Computed values

- gaseous bis(1-dimethylamino-2-methyl-2-propoxo)tin (Sn(dmamp)2), Sn atom (bonded to 2 O and 2 N), isolated molecular species: HSE06 ΔSCF on r2SCAN+rVV10 geometries core-level Sn 3d5/2 binding-energy shift (relative to Sn bonded to 4 C in gaseous SnMe4) -0.48 eV
- (101)-oriented α-cristobalite SiO$_{2}$ with a single-silanol surface concentration of 4.9 × 10¹⁴ cm⁻², Sn atom (in C4H14N3Sn; bonded to 3 N, and to O of the surface) of the adsorbed product of the step O-Sn(NMe2)3* + NH3 → O-Sn(NH2)(NMe2)2* + HNMe2 (earlier: Sn(NMe2)4 binds at O-H and loses NMe2 as HNMe2), coverage = 0.61/nm2: r2SCAN ΔSCF on r2SCAN+rVV10 geometries (remark: not checked against measurements; the product may have lower forms) core-level Sn 3d5/2 binding-energy shift (relative to Sn bonded to 4 N in gaseous Sn(NMe2)4) 1.24 eV, initial-state part of the Sn 3d5/2 shift (relative to Sn bonded to 4 N in gaseous Sn(NMe2)4) 1.59 eV, final-state (screening) part of the Sn 3d5/2 shift (relative to Sn bonded to 4 N in gaseous Sn(NMe2)4) -0.35 eV
- a-HfO$_{2}$ with OH coverage of 6.7 nm⁻², Sn atom (in C8H25N4Sn; bonded to 4 N, and to 2 O of the surface) of reacted Sn(NMe2)4 (turned into C8H25N4Sn (with H from the slab, on Hf and O)), coverage = 0.84/nm2: HSE06 ΔSCF on r2SCAN+rVV10 geometries (remark: not checked against measurements; one small patch, and a learned potential made the glass; other products may be lower) core-level Sn 3d5/2 binding-energy shift (relative to Sn bonded to 4 N in gaseous Sn(NMe2)4) -0.28 eV
- bare Ir(111), Sn atom (bonded to 4 N, and to 2 Ir of the surface) of intact adsorbed Sn(NMe2)4, coverage 0.98 per nm²: RPBE ΔSCF on r2SCAN+rVV10 geometries (remark: not checked against measurements; partly dissociated, with a bond stretched by over 18%; at best metastable, as a reacted form is lower) core-level Sn 3d5/2 binding-energy shift (relative to Sn bonded to 4 N in gaseous Sn(NMe2)4, after adding the adsorbate-free surface's work function) -0.93 eV
- Mo(110), with half a layer of O in threefold hollows (2×1), Sn atom (bonded to 4 N, and to 2 O of the surface) of intact adsorbed Sn(NMe2)4, coverage 0.89 per nm²: r2SCAN ΔSCF on r2SCAN+rVV10 geometries (remark: not checked against measurements) core-level Sn 3d5/2 binding-energy shift (relative to Sn bonded to 4 N in gaseous Sn(NMe2)4, after adding the adsorbate-free surface's work function) -0.19 eV, initial-state part of the Sn 3d5/2 shift (relative to Sn bonded to 4 N in gaseous Sn(NMe2)4, after adding the adsorbate-free surface's work function) 1.67 eV, final-state (screening) part of the Sn 3d5/2 shift (relative to Sn bonded to 4 N in gaseous Sn(NMe2)4, after adding the adsorbate-free surface's work function) -1.86 eV
- (0001) surface of ruthenium with every fcc hollow occupied by one hydrogen atom, Sn atom (in C6H18N3Sn; bonded to 3 N, and to Ru of the surface) of reacted Sn(NMe2)4 (split into C6H18N3Sn (on Ru) and C2H7N (with H from the slab, with no bond to the surface)), coverage = 0.99/nm2: RPBE ΔSCF on r2SCAN+rVV10 geometries (remark: not checked against measurements; other products may be lower) core-level Sn 3d5/2 binding-energy shift (relative to Sn bonded to 4 N in gaseous Sn(NMe2)4, after adding the adsorbate-free surface's work function) -1.28 eV
- bare rutile SnO2(110), surface Sn atom (bonded to 6 O; 1.2 Å below the surface's top heavy atom; one of 6 alike): PBEsol ΔSCF on r2SCAN+rVV10 geometries (remark: its lab check passed, but had no case like this) tin 3d5/2 core-electron binding energy shift (ΔCEBE) from the same level in the substrate -0.49 eV